1. Ta12GeSe23 [P31m]: rVV10 density of electronic states g(E) within roughly 0.4 eV on either side of the Fermi level 0.681 states/eV per atom
2. W₆V₂CN₇ [P3m1, #156], substitutional sulfur impurity at the nitrogen site (site 3 of 7), doped with 14.3% sulfur: r²SCAN cell parameter a 2.863 Å, unit-cell edge length c 23.25 Å, average bond length at the dopant site (6 nearest neighbors) 2.525 Å, ΔV/V (per-atom volumes) 4.971 %
3. rhombohedral Bi₂Te₃: r²SCAN+D3(BJ) electron effective mass 0.12 m0 [experimental value: electron mass 0.58 m_e (tetradymite, density-of-states)]
4. Nb₂Se (niobium selenide), (100) thin film, ca. 14 Å thick: optB88-vdW density of electronic states g(E) within roughly 0.2 eV on either side of the Fermi level 0.537 states/eV per atom
5. Au-Cu-Sn compound AuCu₂Sn₃ [R-3, #148]: PET-OMat-S (machine-learned potential) mean atomic volume 21.0 Å³ per atom
6. YAlO₃ (yttrium aluminum oxide), (010) thin film, about 11 Å thick, orientation given in the ordered crystal's axes, with selenium in place of the outermost oxygen: r²SCAN CBM depth below vacuum 4.33 eV
7. Ge₃SiC₄ [P-6m2, #187]: DD-PBE0 calculated largest energy gap near the Fermi level 2.150 eV, calculated energy of the lowest unoccupied state relative to the highest occupied state 2.150 eV
8. CaY3Pt8 [P3m1], neutral Y-on-Pt antisite (site 4 of 4), 36-atom cell, from the pure elements: PET-OMAD-S (machine-learned potential) formation energy E_f 0.90 eV
9. Ca-Mg-La-Ag compound CaMg₂LaAg₄ [R-3m, #166], neutral vacancy on the lanthanum sublattice, 32 atoms/cell: HISS density of electronic states g(E) within roughly 0.4 eV on either side of the Fermi level 0.443 states/eV per atom
10. Y3Ge2 [P4/mbm]: r²SCAN+D3(BJ) density of electronic states g(E) within roughly 0.2 eV on either side of the Fermi level 0.803 states/eV per atom
11. Ba-Mg-Ag-Ga compound BaMg₂Ag₂Ga₂ [R-3m, #166], (10-11)-oriented surface, 3.9 Å thin film: r²SCAN+SOC E_vac − EF 3.55 eV
12. Co-Pt-Ni compound Co₃Pt₃Ni [R3m, #160], (11-20)-oriented surface, 4.0 Å thin film: r²SCAN E_vac − EF 4.65 eV